Simulation summary

formula  space group  system  functional  cohesive energy per atom [eV/atom]  measured
chalcopyrite AgGaS<sub>2</sub>  -  -  r2SCAN+rVV10  3.71  -
L12 PdCu<sub>3</sub>  Pm-3m, cubic  -  r²SCAN  4.04  -
cubic elpasolite Cs<sub>2</sub>KMnF<sub>6</sub>  -  -  r²SCAN  4.10  -
hexagonal BaV<sub>6</sub>O<sub>11</sub> (barium vanadium oxide)  P6<sub>3</sub>/mmc, hexagonal  -  r2SCAN+rVV10  6.35  -
SbAs  R3m  -  r²SCAN  2.71  -
FeGe2  I4/mcm  -  r2SCAN+rVV10  4.29  -
monoclinic NiPS<sub>3</sub>  C2/m, monoclinic  -  r2SCAN+rVV10  3.97  -
Cu3Au-type PdAu<sub>3</sub>  -  -  r2SCAN+rVV10  4.06  -
monoclinic double perovskite Sr<sub>2</sub>YbNbO<sub>6</sub>  -  -  r²SCAN  6.20  -
antifluorite K2O  Fm-3m  on the r2SCAN structure  diffusion Monte Carlo  2.65  cohesive energy = 2.73 eV per atom
KIO4  I41/a  -  r²SCAN  3.00  -
LiCaAlF6  P-31c  -  r2SCAN+rVV10  5.33  -
alpha-alane (AlH<sub>3</sub>)  -  on the r2SCAN structure  RPA  2.64  cohesive energy = 2.67 eV per atom
orthorhombic BaBr2  Pnma  on the r2SCAN+rVV10 structure  AFQMC  4.15  cohesive energy = 275.8 kcal/mol
B2 ZrCo  -  -  r²SCAN  5.53  -
covellite CuS  P6<sub>3</sub>/mmc, hexagonal  on the r2SCAN structure  RPA  3.25  cohesive energy = 670.2 kJ/mol (298.15 K, atomisation enthalpy at 298 K)